First-principles data

Crystal	Case	Theory	Remark	Result
N on O's site in amorphous InGaZnO4 (cooled at 3 K/ps)	at an O site originally bonded to Ga at 1.87 Å, Zn at 2.06 Å, In at 2.12 Å	HSE06	a learned potential made the glass; not checked against measurements, and a related check on crystals missed; the RPA puts such levels lower in energy; one site in one model	(+1/−1) defect level below the bottom of the conduction band 1.07 eV
alpha-quartz silicon(IV) oxide	Pt interstitial defect, net spin 0 μB at charge 0 and 1 μB at charge -1	HSE06	one charge is never the lowest (negative U); one vibration describes it poorly; such values missed their lab check	dimensionless Huang–Rhys coupling constant S for the defect relaxing in charge state 0 from its charge -1 geometry 120; effective vibrational energy ħΩ of the charge 0 state along the 0/-1 configuration coordinate 14 meV; effective vibrational energy ħΩ of the charge -1 state along the 0/-1 configuration coordinate 12 meV; emission bandwidth at 0 K for hole capture by a center of charge -1 0.53 eV